DFT results

Formula  Symmetry  Method  Minimum optical phonon frequency ω<sub>min</sub> at the Γ point (imaginary modes negative) [1/cm]
GaAlS3  Pnma  PET-OMat-S (machine-learned potential)  35.64
Pt5Al  P4/mmm  MEAM (force field)  59.03
Pb<sub>3</sub>S<sub>2</sub>Se<sub>2</sub>Sn  #123  PET-OMat-S (machine-learned potential)  -80.92
Sb2SSeTe  C2/m  MACE-MPA-0+D3(BJ) (machine-learned potential)  48.31